crystal	space group	system	functional	remark	result
alpha-quartz SiO2	P3221	Ir_i, M_tot = 0 μ_B at q = -1, M_tot = 1 μ_B at q = -2, metastable state at q = -2	DD-r2SCAN	one vibration describes it poorly; such values missed their lab check	SHR in charge state -1, from the geometry of charge state -2 61; 1D effective phonon energy ħΩ, charge -1, -1/-2 CCD 23 meV; 1D effective phonon energy ħΩ, charge -2, -1/-2 CCD 24 meV; emission bandwidth at 0 K for hole capture by a center of charge -2 0.52 eV
monoclinic ZrO2	P21/c	Te on O's site, on the O site with 3 Zr neighbours at a mean 2.09 Å, net spin 0 μB at charge +8 and 1 μB at charge +7	HSE	it has rearranged away from the named sites; one charge is never the lowest (negative U); an unsure charge correction; one vibration describes it poorly; such values missed their lab check	SHR in charge state +8, from the geometry of charge state +7 59; 1D effective phonon energy ħΩ, charge +8, +8/+7 CCD 33 meV; SHR in charge state +7, from the geometry of charge state +8 69; 1D effective phonon energy ħΩ, charge +7, +8/+7 CCD 29 meV; FWHM at 0 K of the luminescence from electron capture by a centre of charge +8 0.41 eV
beta-Ga2O3	-	V_O, O site with Ga coordination number 3 and average bond distance 1.91 Å, supercell moment 0 μB for charge +2, 1 μB for charge +1, metastable atomic arrangement for charge +2	HISS	one charge is never the lowest (negative U); one vibration describes it poorly; from an extrapolated curve; such values missed their lab check	SHR in charge state +1, from the geometry of charge state +2 79
beta-Si3N4	-	P_Si, M_tot = 1 μ_B at q = 0, M_tot = 0 μ_B at q = -1, metastable state at q = 0	HISS	one charge is never the lowest (negative U); it has rearranged away from the named sites; one vibration describes it poorly; such values missed their lab check	SHR in charge state 0, from the geometry of charge state -1 34; 1D effective phonon energy ħΩ, charge 0, 0/-1 CCD 69 meV; SHR in charge state -1, from the geometry of charge state 0 58; 1D effective phonon energy ħΩ, charge -1, 0/-1 CCD 46 meV; emission bandwidth at 0 K for hole capture by a center of charge -1 0.55 eV